Simulation summary

PBE+D3(BJ) gives a sheet of CdBiO2Cl (space group P21/m) (1 layer) an ionization energy of 6.9 eV. Measurements on HfO2 (phase not stated) find an electron affinity of 2.7 eV. GGA-PBE predicts that the (1 0 0) surface of t-HfO2 (16.2 Å film) has an EA of 1.9 eV. optB88-vdW gives the (110) surface of Ag2Cd (space group Immm) (9.8 Å film) an E_vac − EF of 4.5 eV. GGA-PBE gives HfTiV2O8 (space group Immm) a mass per unit volume of 5.800 g/cc, a nearest-neighbor distance averaged over all atoms of 1.961 Å, a cell length a of 6.014 Å, a unit cell dimension b of 6.555 Å, a c-axis lattice parameter of 6.627 Å and a Ti–neighbour distance averaged over the 6 closest atoms of 1.983 Å. PET-OMat-S (machine-learned potential) gives Y3HoN4 (space group Pm-3m) a volume per atom of 15 Å3/atom. DFT-LDA gives a freestanding sheet of BiSbSeTe2 (space group R3m) (2 layers) (remark: doubtful) an ionization energy of 5.1 eV. optB88-vdW predicts that ordered TaAs0.5P0.5 (space group Pc) has an enthalpy of formation of -0.7 eV atom⁻¹. r2SCAN+D3(BJ)-ATM gives NbSnS4 (space group P2/m) an enthalpy of formation of -0.9 eV atom⁻¹. GGA-PBE predicts that a neutral Se-on-Sn antisite in AgSnSe2 (space group R-3m) (28-atom cell, from the pure elements) has a formation energy of 1.7 eV. revPBE gives substitutional copper on the zinc site (CuZn) (site 3 of 3) in MgZn5O6 (space group R3) (1 in 10) a total spin moment per cell of 1 μ_B and a maximum local spin moment of 0.566 μ_B. DFT-LDA predicts that ScGaAlInO6 (space group R3) has a mass per unit volume of 5.702 g/cc, a nearest-neighbor distance averaged over all atoms of 1.945 Å, a cell length a of 5.114 Å, a c-axis lattice parameter of 13.60 Å, an Al–neighbour distance averaged over the 6 closest atoms of 1.924 Å and an In–neighbour distance averaged over the 6 closest atoms of 2.164 Å. GGA-PBEsol gives the (0 0 1) surface of rock-salt ZnO (12.8 Å film) a nearest-neighbor distance averaged over all atoms of 2.127 Å, a film thickness (nucleus to nucleus) of 10.72 Å and a shortest interatomic distance of 2.107 Å.